First-principles data

crystal; system; method; remark; a lattice parameter [angstrom]
cubic rocksalt (B1) GaN with calcium and germanium substituting 8.33% and 8.33% of the cations, respectively; unstressed, disorder represented by a single Ga₄₀Ca₄Ge₄N₄₈ quasirandom cell; r2SCAN+rVV10; not checked against measurements; 4.268